First-principles data

Formula; System; Functional; Isotropic ¹¹B hyperfine coupling a [MHz]; Axial ¹¹B hyperfine coupling b (A∥ = a + 2b) [MHz]; Quadrupole coupling eQVzz/h of ¹¹B [MHz]; Net spin on the atom (in its Voronoi cell) [electrons]
h-boron nitride; v_B–Hᵢ pair, at the measured lattice, charge 0, spin 1, about C2v symmetry, nucleus: B with 3 N at 1.44 to 1.45 Å, 3.7 Å from the atom with the most spin, mean of 2 alike; PBEsol on HSE06 geometries; 4.75; 0.91; 3.41; 0.010